Computed values

## Ru(0001), with a quarter layer of O in hcp hollows (2×2), surface Ru atom (bonded to 9 Ru, and to N of the adsorbate; 1.2 Å below the adsorbate-free surface's top heavy atom; one of 2 alike) beside intact adsorbed 1,3-dimethylimidazol-2-ylidene, coverage 0.99 per nm²
r²SCAN ΔSCF on r²SCAN+rVV10 geometries results
remark: its lab check passed, but had no case like this; a bond of the surface opens
Ru 3d5/2 core-level binding energy (CLBE, Fermi-level reference, aligned to one measured peak): 279.96 eV
Ru 3d5/2 CLS relative to the substrate component: -0.03 eV
Ru 3d5/2 BE shift from the substrate line (initial-state part only): -0.06 eV
final-state component of the Ru 3d5/2 CLS (referenced to the substrate line): 0.03 eV

## clean (110) surface of RuAl, surface Ru atom (bonded to 6 Al and 4 Ru, and to N of the adsorbate; 0.2 Å above the adsorbate-free surface's top heavy atom) beside reacted Co(CO)3(NO) (split into C2CoNO3 (on Al and Ru) and CO (on Ru)), adsorbed at an areal density of 1.00/nm²
r²SCAN ΔSCF on r²SCAN+rVV10 geometries results
remark: its lab check passed, but had no case like this; its calibration, in a metal, may not carry over; other products may be lower
Ru 3d5/2 core-level binding energy (CLBE, Fermi-level reference, aligned to one measured peak): 279.34 eV

## OH-terminated α-cristobalite SiO2(101) bearing 4.9 single Si–OH groups per square nanometer, Ru atom (in C2HO3Ru; bonded to 2 C and O, and to 2 O of the surface) of the adsorbed product of the step O-Ru(C5H5)(CO)2* + H2O → O-Ru(OH)(CO)2* + CpH (earlier: RuCpEt(CO)2 binds at O-H and loses Et as C2H6), adsorbed at an areal density of 0.61/nm²
HSE06 ΔSCF on r²SCAN+rVV10 geometries results
remark: its lab check passed, but had no case like this; its calibration, in a metal, may not carry over; the product may have lower forms; less sure for a transition metal in a compound
Ru 3d5/2 core-electron binding energy (CEBE) from the adsorbate-free substrate's vacuum level on a scale anchored to one measured line: 289.59 eV

## clean Pt(111), Ru atom (in C9H9O3Ru; bonded to 7 C, and to Pt of the surface) of the adsorbed product of the step Ru(dmbd)(CO)3 → C9H9O3Ru* + H* (Ru(dmbd)(CO)3 dissociates at a C-H bond of one of the diene's methyls; dmbd = 2,3-dimethylbutadiene), adsorbed at an areal density of 0.94/nm²
PBEsol ΔSCF on r²SCAN+rVV10 geometries results
remark: its lab check passed, but had no case like this; the program warned about the relaxation's electronic state; its calibration, in a metal, may not carry over; the product may have lower forms; less sure for a transition metal in a compound
Ru 3d5/2 core-level binding energy (CLBE, Fermi-level reference, aligned to one measured peak): 280.43 eV